First-principles data

In experiments on HgSe (F-43m), the density is 8.25 g/cm³ (300 K) and the cohesive energy is 1.82 eV per atom (298 K). Within DFT (r2SCAN), NaCl-type HgSe is found to have a density of 9.83 g/cm³, an energy above competing phases of 144 meV/atom, a cohesive energy of 1.61 eV/atom and a states at Fermi level of 0.59 per eV per atom.
Within DFT (r2SCAN), tetragonal BeCu$_2$SiTe$_4$ in #82 is found to have a magnetic moment of 0.00 μB per atom.
monoclinic AgLuEuS$_3$ in #12 was studied in DFT (r2SCAN) (remark: the magnetic order is undecided), where its magnetic moment equals 0.00 μB per atom.
Within r2SCAN+rVV10, tetragonal TcKP in #129 (remark: the magnetic order is undecided) is found to have a magnetic moment of 0.00 μB per atom.
tetragonal SnTiBa$_2$O$_6$ in #123 was studied in DFT (PBE), where its magnetic moment equals 0.00 μB per atom.
Within r2SCAN+rVV10, K5CuAs2 in P63/mmc is found to have a formation energy of -0.46 eV per atom.
cubic BaCl$_2$ was studied in DD-r2SCANH with spin-orbit coupling, where its excess of the least direct gap over the band gap by DD-r2SCANH equals 0.10 eV.
monoclinic NbFeCa$_2$O$_6$ in #14 was studied in r2SCAN+U, where its density equals 4.59 g/cm³ and its energy above competing phases equals 22 meV/atom.
Within DFT (r2SCAN), rhombohedral Au$_3$Cu$_3$Si in #166 is found to have a shear modulus of 33 GPa and a Young's modulus of 93 GPa.
Li2MgGeO4 in Pmn21 was studied in DFT (r2SCAN), where its bulk modulus equals 91 GPa.
hexagonal Re$_2$Gd$_2$I in #194 was studied in r2SCAN+rVV10 (remark: the magnetic order is undecided), where its largest atomic moment equals 7.10 μB, its magnetisation equals 1.29 T, its size of the spin polarisation at Fermi level equals 29 % and its lead of parallel spins over the best other order equals 1 meV per magnetic atom.
Within DFT (r2SCAN), monoclinic Sn$_2$Zn$_2$Sr in #11 is found to have a magnetic moment of 0.00 μB per atom.